* solid Na(C10H20O5)(hfac) (C10H20O5 has SMILES C1COCCOCCOCCOCCO1), molecular crystal, space group P-1, 2 formula units per primitive cell, an ordered model of a disordered crystal: rev-vdW-DF2 crystal density 1.586 g/cc, lowest zone-centre optical phonon wavenumber 27 cm^-1
* cubic yttrium sesquioxide in #206, interstitial zinc, in the lowest form on its migration path: DFT-PBEsol (remark: not checked against measurements) relaxation volume in charge state +2 with the Fermi level at the valence band maximum 10.4 Å3, defect relaxation volume in charge state +2 at E<sub>F</sub> = E<sub>CBM</sub> 18.6 Å3
* one additional O atom incorporated in an amorphous Pd<sub>80</sub>Si<sub>20</sub> matrix, in one cell, at the highest saddle of the easiest endless path, with nearby atoms Si 1.73, Si 1.96, Pd 2.24, Pd 2.26, Pd 2.32 Å away: DFT-r2SCAN (remark: a learned potential made the glass; no mode is imaginary here, as the unstable one also moves the host) ν<sub>min</sub> of the three O modes (host fixed) 203 cm^-1, frozen-host O vibrational frequency ν<sub>2</sub> (second of three in ascending order) 271 cm^-1, O vibrational frequency (frozen host, highest of three modes) 469 cm^-1
* H_i defect in amorphous In-Sn oxide, cation ratio In:Sn = 9:1, 153-atom sample no. 1, Fermi level at the conduction band minimum, against ½H2: HSE06 (relaxed in HSE06) (remark: a learned potential made the glass; not checked against measurements; includes a lasting rearrangement of the glass) minimum formation energy across sites in the -1 charge state (O–H configuration with two electrons trapped nearby) 0.64 eV
* inward diffusion of N at the Si-terminated C49-TiSi<sub>2</sub>(021) surface, axes a < c < b, 1.2 N atoms/nm², from its most stable site up to 2.37 Å deep to that 2.37 to 4.73 Å deep: rev-vdW-DF2 + harmonic transition-state theory (remark: not checked against measurements; the real surface would probably be partly covered by its own adatoms) log10 k (k in s⁻¹) at 200 °C -3.3, log10 k (k in s⁻¹) at 300 °C -0.4, log10 k (k in s⁻¹) at 400 °C 1.6
* amorphous Si<sub>40</sub>C<sub>44</sub>H<sub>60</sub> (SiC:H, [H] = 42 at.%), reaction Si-Si + HBr → Si-Br + H-Si of one molecule with one Si-Si bond, at one 2.31 Å bond picked as typical, with the attacked Si bonded to 1 H, 2 C and 1 Si, and the leaving Si to 2 C and 2 Si at angles of 103°, 113° and 114° to the bond: r²SCAN+rVV10 (remark: this method missed its lab check on reaction energies; the glass is a bond-switching model) reaction energy relative to the gas-phase molecule and the pristine glass (negative = exothermic) 0.82 eV
* W(110) with 10.6 × 10¹⁴ F atoms/cm² adsorbed onto its 0.5 ML (2×1) phase of threefold-hollow O, 1.13 nm² cell: r²SCAN+rVV10 (remark: a rebuilt layer, which a real surface needn't reach; from a provisional projection) average ICOHP of the intact W–O back bonds before surface modification (lifted surface W bonded to 5 added F) -4.43 eV, bond-averaged ICOHP after modification between a lifted surface W bound to 5 added F and the O neighbours to which it is still back-bonded -6.46 eV
* hexagonal molybdenum monocarbide in #187, interstitial silicon: RPBE on r²SCAN geometries (remark: not checked against measurements) E<sub>sol</sub>(Si) vs. bulk Si 4.53 eV
* ZB gallium monoarsenide, substitutional chromium impurity at the gallium site, neutral, 3 unpaired electrons, 1e20 defects/cm³: HSE06 (partly with r²SCAN force constants) + T-matrix and Boltzmann transport (remark: the same calculation in r2SCAN missed its lab check; leaves out scattering by the defect's spin or reorientation; rough, as its electronic state depends on the k-points; rough, as an atom is too loosely held to be harmonic) lattice thermal conductivity reduction at 300 K 64 %, additional thermal resistivity at 300 K 39 m K/kW
* interstitial H in amorphous In-Sn-Zn oxide (In:Sn:Zn = 4:1:1), mean over samples: DD-PBE0 (remark: a learned potential made the glass; not checked against measurements) depth of the (+1/-1) level below the conduction band edge with each charge state at its most stable site and only the hydride counted at -1 -1.06 eV
* Si(001) with an overlayer of HfO<sub>2</sub>, O vacancy (charge +2; 3.2 Å into the amorphous HfO2 from the interface; nearest its centre are Hf at 2.3 Å, Hf at 2.4 Å and O at 2.5 Å) in a stack: PBEsol on HSE06 geometries (remark: atoms' shifts narrowly missed their lab check; one small model of the interface) initial-state ΔBE(O 1s) due to the defect (single atom, 2nd highest ΔBE of 3 site types 2.8 Å from defect center) 0.59 eV, initial-state ΔBE(O 1s) due to the defect (single atom, highest ΔBE of 3 site types 2.8 Å from defect center) 0.76 eV, initial-state O 1s XPS shift produced by the defect at a single atomic site 2.9 Å from its center 0.62 eV, initial-state O 1s XPS shift produced by the defect at a single atomic site 3.0 Å from its center 0.58 eV, initial-state O 1s XPS shift produced by the defect at a single atomic site 3.1 Å from its center 0.38 eV, initial-state O 1s core-electron binding energy shift (ΔCEBE) induced by the defect on one atom lying 3.2 Å from its centre, the lower in value of 2 classes at that radius 0.46 eV
* m-HfO<sub>2</sub>(010) with TiN(001) top and bottom electrodes, O atom (bonded to 2 Hf at 2.01 to 2.04 Å and 1 Ti at 2.14 Å; 3.0 Å from the defect's centre; 2.1 Å into the monoclinic HfO2(010) from the electrode's outer plane) at Al on Hf's site (3.3 Å into the monoclinic HfO2(010) from the electrode's outer plane) in a stack: PBEsol ΔSCF on r²SCAN geometries (remark: atoms' shifts narrowly missed their lab check; one small model of the interface; the stack has a lower, rebuilt form; the shift's zero is unsure by a few tenths of an eV) O 1s CLS vs. the average BE 3–5.5 Å from the metal in defect-free m-HfO<sub>2</sub>(010) -0.48 eV, O 1s initial-state BE shift relative to the average for atoms between 3 and 5.5 Å from the metal in pristine monoclinic HfO<sub>2</sub>(010) -0.18 eV, total minus initial-state O 1s binding-energy shift, both referenced to the average 3–5.5 Å from the metal in monoclinic HfO<sub>2</sub>(010) without the defect -0.30 eV